Simulation summary

crystal & space group & case & theory & distance between Si and its closest neighboring atom at the core, charge -1 [angstrom] & Löwdin atomic charge of Si at the dislocation core (defect charge state -1) [e] & core-centre distance of the minimum-energy site, charge -1 [angstrom] & excess Voronoi volume, in the undecorated dislocation core, of the lowest-energy site for defect charge -1 [%] \\
\hline
GaSb & F-43m & Si on Ga's site at the Sb core of the 90° Shockley partial, Burgers vector 1/6⟨112⟩, line along ⟨110⟩, glide plane (111), core structure: glide set, with the double-period reconstruction, one defect per 17.3 Å of line & DFT-r2SCAN & 2.57 & -0.01 & 4.8 & -2.4 \\